DFT results

ωB97X-D3(BJ) run on abstraction reaction YCl3 + SiCl3 → YCl2 + SiCl4 in the gas phase finished: Hirshfeld partial charge on the Y atom of the first product = 0.60 e, length of the newly formed Si–Cl bond in the second product = 2.02 angstrom, Si–Cl Mayer bond order in the second product (new bond) = 1.25, partial atomic charge of silicon in the second product (Hirshfeld method) = 0.34 e